First-principles data

compound, symmetry, case, theory, remark, result, experimental value
ScNb₃Al₁₂, P4mm, -, DFT-PBEsol, -, DOS within ~0.4 eV of EF 0.346 states/eV per atom, -
TiNbCSi, R3m, -, DFT-PBE, doubtful: it includes the strain energy of another functional's geometry, E_f -0.6 eV/atom, -
Ag₅CuSn₂, Pmm2, -, PW91, -, atomic volume 19 A^3/atom, -
Fe₆GaSn, P4/mmm, under 10 GPa pressure, DFT-PBEsol, -, magnetization M 1.7 μ_B/atom, -
ScInGa₂O₆, R3, +1% isotropic strain within the (0001) plane, DFT-PBE, -, effective mass of electrons 0.27 m₀, -
wurtzite magnesium telluride, P6₃mc, -0.75% isotropic strain within the (0001) plane, optB88-vdW, without LO-TO splitting, maximum zone-center phonon frequency (no LO-TO splitting) 268 cm⁻¹, -
Sn₂WSiO₈, R3m, -, DFT-PBEsol, -, calculated direct band gap 2.069 eV, -
yttrium(III) iodide (YI₃), -, "2D sheet, fixed SbI₃ cell", PET-MAD-S 1.6 (machine-learned potential), -, lowest Γ-point phonon frequency excluding acoustic modes (imaginary reported as negative) 32.27 cm⁻¹, -
Na₁₁Li₃Mn₂O₉, P3, -, PBE+U, -, E_f -1.6 eV/atom, -
SnZnS2, P-6m2, -, vdW-DF2, -, harmonic mean of the directional hole effective masses 1.967 m₀, -
4H-zinc(II) sulfide, -, -2.25% isotropic strain within the (0001) plane, DFT-PBE, -, strain-induced change in total energy 10.53 meV per atom; half-trace of the in-plane stress tensor (compression negative) -3.527 GPa, -
manganese diboride (MnB₂), P6/mmm, "+2.25% equibiaxial strain in (0001), other strain components zero", AM05, -, magnetization M 0.0 μ_B/atom, "unstrained MnB2 (AlB2 type, P6/mmm): saturation moment per atom = 0.0633 μB"
TlNb₄O₅F, P4/mmm, -, SevenNet-l3i5 (machine-learned potential), -, lowest Γ-point phonon frequency excluding acoustic modes (imaginary reported as negative) 30.88 cm⁻¹, -
VPtNi, Pmmm, "+3% biaxial strain in the (001) plane, other dimensions held", DFT-PBE, -, DOS within ~0.2 eV of EF 0.895 states/eV per atom, -
GeCSe₄, C2/m, under 3 GPa pressure, DFT-PBEsol, -, atomic volume 22 A^3/atom, -
Ga2PAs, P3m1, P3m1 order with 33% unlike pairs, r2SCAN+D3(BJ), -, atomic volume 21 A^3/atom, -